First-principles data

According to PBEsol on HSE06 geometries, the As–S complex (As_Si–S_O) in low quartz (SiO₂) (charge 0, spin 1/2, about C1 symmetry, nucleus: O with 1 Si at 1.63 Å and 1 As at 1.75 Å, 3.2 Å from the atom with the most spin) has an isotropic ¹⁷O hyperfine coupling a of -28.2 MHz, an axial ¹⁷O hyperfine coupling b (A∥ = a + 2b) of -5.32 MHz, a quadrupole coupling eQVzz/h of ¹⁷O of -7.09 MHz and a net spin on the atom (in its Voronoi cell) of 0.030 electrons. According to PBEsol ΔSCF on r2SCAN+rVV10 geometries, a Xe atom (bonded to Hf of the surface) of reacted XeF2 (split into Xe (on Hf) and 2 × F (on Hf)) on clean m-HfO₂(001) (surface coverage 0.95 nm⁻²) (remark: its lab check passed, but had no case like this; the surface is metastable, as it has a lower form; other products may be lower) has a core-level Xe 3d5/2 binding energy (from the vacuum level of the adsorbate-free surface, calibrated to one measured line) of 675.64 eV.